DFT results

With HISS, we obtain for C-for-Si substitution near the SiO2/Si3N4 interface (site in the amorphous SiO2 film, 1.8 Å off interface 2, bonds to 1 nitrogen and 3 oxygen) (remark: one site in one model; one charge is only metastable; includes a wider rearrangement of the stack; its depth differs with its charge; the same calculation in HSE06 missed its lab check) a thermodynamic charge-state transition energy (0/-1) measured from the valence band top of amorphous Si3N4 of 6.19 eV.